Simulation summary

monoclinic Sr2InRuO6 (P21/c, monoclinic)
functional: r2SCAN meta-GGA
calculated dE_g^dir/d ln V: 0.39 eV
slope of ln(magnetic moment) vs. ln(volume): 0.10
bulk modulus of elasticity: 160 GPa

trigonal W3MoSe2S6 (P3m1, trigonal)
functional: r2SCAN+rVV10
calculated dE_g^dir/d ln V: -2.08 eV
bulk modulus of elasticity: 40.7 GPa